Simulation summary

NaBiTeS (space group R3m, No. 160) was studied in r2SCAN+rVV10, where its energy of formation equals -0.75 eV/atom. Within r2SCAN+U, Ca2WMoO6 (space group C2/m) is found to have an energy of formation of -2.66 eV/atom. CsPbBiCl$_{6}$ (space group P312, No. 149) was studied in r2SCAN+rVV10, where its energy of formation equals -1.54 eV/atom. Within r2SCAN+rVV10, C$_{24}$H$_{26}$Cl$_{14}$N$_{4}$Si (space group C2/m, No. 12) is found to have an energy of formation of -0.17 eV/atom. ordered InI$_{0.2}$Br$_{0.8}$ (space group C2/m, No. 12) was studied in r2SCAN+rVV10, where its energy of formation equals -0.63 eV/atom. Sr$_{2}$PdTiO$_{6}$ (space group Fm-3m, No. 225) was studied in r²SCAN, where its energy of formation equals -2.53 eV/atom. Ba$_{2}$CeBe$_{2}$P$_{4}$ (space group C2/m, No. 12) was studied in r²SCAN, where its energy of formation equals -1.10 eV/atom. Within r2SCAN+rVV10, Sr2MnAlSe5 (space group Cmc21) is found to have an energy of formation of -1.52 eV/atom. Within r²SCAN, Y$_{2}$Zn$_{16}$Al (space group R3m, No. 160) is found to have an energy of formation of -0.28 eV/atom. Y$_{3}$Ag$_{2}$Sn$_{4}$ (space group C2/m, No. 12) was studied in r²SCAN, where its energy of formation equals -0.59 eV/atom. LaScIn$_{2}$ (space group Fm-3m, No. 225) was studied in r²SCAN, where its energy of formation equals -0.54 eV/atom. Within r²SCAN, TlH$_{6}$As$_{3}$O$_{11}$ (space group C2/m, No. 12) is found to have an energy of formation of -1.17 eV/atom. Cs3Sc2PuS6 (space group C2/m) was studied in r2SCAN+rVV10, where its energy of formation equals -1.98 eV/atom. Within r²SCAN, AcAlPuO$_{6}$ (space group P312, No. 149) is found to have an energy of formation of -3.12 eV/atom. Within r2SCAN+rVV10, C$_{12}$H$_{2}$Cl$_{2}$N$_{8}$O$_{14}$ (space group P2$_{1}$/c, No. 14) is found to have an energy of formation of -0.10 eV/atom. NH$_{4}$InCl$_{4}$ (space group I4$_{1}$/a, No. 88) was studied in r2SCAN+rVV10, where its energy of formation equals -1.00 eV/atom.